First-principles data

MS-B86bl predicts that tetragonal ZnAgCuGeS₄ [I-4, no. 82] has a mixing enthalpy with respect to I-42m Cu₂ZnGeS₄ and I-42m Ag₂ZnGeS₄ of 10.18 meV atom⁻¹.